DFT results

Within SevenNet-0 (machine-learned potential), hexagonal Fe$_6$In$_2$SnSb (P$\bar{6}$m2) is found to have a bulk modulus of 100 GPa.